Calculated properties

We ran harmonic transition-state theory on r2SCAN+rVV10//rev-vdW-DF2 on the surface reaction SiH3SiH2_ads → SiH3_ads + SiH2_ads over Ru(0001) (remark: the same calculation in rev-vdW-DF2 missed its lab check on barriers) and found that its log10 of the backward rate constant in s⁻¹ (300 °C, per site at unit coverages) is 7.9.
We ran harmonic transition-state theory on r2SCAN+rVV10//rev-vdW-DF2 on the surface reaction C2H2_ads → CHC_ads + H_ads on Mo(110) with 10.7 × 10¹⁴ cm⁻² of preadsorbed O (1.12 nm² cell) (remark: the same calculation in rev-vdW-DF2 missed its lab check on clean surfaces' barriers; the layer rearranges into a lower form than its reference; the layer has a lower arrangement that the search missed; the layer rearranges into a higher form than its reference, and a lower one may exist) and found that its log10 of the backward rate constant in s⁻¹ (300 °C, per site at unit coverages) is 4.9.
We ran harmonic transition-state theory on r2SCAN+rVV10//rev-vdW-DF2 on NH_ads → H_ads + N_ads on tetragonal-phase MoSi2(112), Si-terminated (remark: the same calculation in rev-vdW-DF2 missed its lab check on barriers; the surface itself rearranges) and found that its log10 of the backward rate constant in s⁻¹ (300 °C, per site at unit coverages) is 1.0.